Simulation summary

According to r²SCAN, In6IrTeSe (space group No. 190) has a formation energy of -0.18 eV per atom.
According to vdW-DF3-opt2, TiNbRh6Ga4 (space group Cmmm) (remark: doubtful: it includes the strain energy of another functional's geometry) has a formation energy of -0.66 eV per atom.